Simulation summary

compound & system & method & r_min(Sb–Al), charge state q = +1 [angstrom] & Sb off-site displacement, q = +1 [angstrom] & r_min(Sb–Al), charge state q = 0 [angstrom] & Sb off-site displacement, q = 0 [angstrom] \\
\hline
cubic aluminum phosphide & antimony substitutional on phosphorus & hybrid DFT (HSE06) & 2.58 & 0.07 & 2.55 & 0.00 \\